Computed values

Within PET-OMAD-S (machine-learned potential), Al4P3N (Amm2) is found to have a G_Hill of 48.37 GPa, a polycrystalline Young's modulus (Hill) of 124.1 GPa and a Γ-point frequency of the computational cell's topmost phonon branch of 550.9 cm⁻¹.

Within PET-MAD-S 1.6 (machine-learned potential), ZnCdTi2C2Se2 (Pmm2) ((1,1) superlattice) is found to have a G_Hill of 24.47 GPa and a polycrystalline Young's modulus (Hill) of 67.14 GPa.